Computed values

Crystal	Space group	Case	Functional	Remark	Result
NdCuO3	R-3c	-	HSE	4f moments left out	maximum local moment m_max 1.00 μB; magnetisation μ_0M 0.00 T
rhombohedral Co₃MoN₄	R3m, #160	-	r²SCAN	-	maximum local moment m_max 1.82 μB; magnetisation μ_0M 0.00 T; modulus of the electron spin polarization P(E_F) 0.00 %; energy gain of the FM state over the most stable alternative spin configuration -7 meV per magnetic atom
orthorhombic As₃Fe₂Ta	Pmn2₁, #31	-	r2SCAN+rVV10	-	average volume per atom 15.1 Å³ per atom
hexagonal CuLuO₃	P6₁22, #178	-	HSE	-	K_HSE06 170 GPa; elastic shear modulus μ at the HSE06 level 73 GPa; HSE06 Young's modulus 191 GPa
monoclinic Bi₂O₆ZnZr	P2₁, #4	-	r2SCAN+rVV10	-	E_form -2.09 eV/atom
monoclinic Ga₂Ni₂O₅	C2/m, #12	-	r2SCAN+U	-	mass density 6.29 g/cm3; ΔE vs. competing phases 32 meV atom⁻¹
orthorhombic O₇RuV₂	Imma, #74	-	r2SCAN+rVV10	-	mass density 3.60 g/cm3; ΔE vs. competing phases 160 meV atom⁻¹; crystal binding energy relative to isolated atoms 5.62 eV/atom
hexagonal Co₄CuY	P6̄m2, #187	-	r²SCAN	-	E_form -0.04 eV/atom
ZrSe2S	Pnma	-	r2SCAN+rVV10	-	bulk modulus K 41 GPa
spinel Ge₂N₄Ti	-	-	r²SCAN	-	average volume per atom 10.3 Å³ per atom
1T-Se₂V	P3̄m1, #164	-	PBEsol+DMFT at 600 K with a fixed double counting, paramagnetic	-	E_g (DMFT, paramagnetic) 0.0 eV; mass enhancement m*/m from DFT+DMFT 1.64; Sommerfeld constant per formula unit calculated within DMFT 12.5 mJ/(mol K²); largest instantaneous local magnetic moment along one axis from DMFT 1.93 μB; max. long-lived local moment m_z (DMFT, PM phase) 0.64 μB
orthorhombic LaO₃W	Pnma, #62	-	HSE	-	maximum local moment m_max 1.22 μB; magnetisation μ_0M 0.00 T; energy gain of the FM state over the most stable alternative spin configuration -269 meV per magnetic atom
cubic K₂PRb	Fm3̄m, #225	(331) surface plane	r²SCAN	perhaps lowered by a distortion	surface formation energy 0.25 J m-2
trigonal PtS₄Sb₂	P3̄m1, #164	-	r2SCAN+rVV10	-	average volume per atom 21.7 Å³ per atom
rhombohedral CuMoO₂	R3̄m, #166	-	r2SCANh	-	E_form -1.29 eV/atom
Zn2Ni2O5	C2/m	-	r2SCAN+U	-	maximum local moment m_max 1.13 μB; magnetisation μ_0M 0.26 T; modulus of the electron spin polarization P(E_F) 100 %; energy gain of the FM state over the most stable alternative spin configuration 4 meV per magnetic atom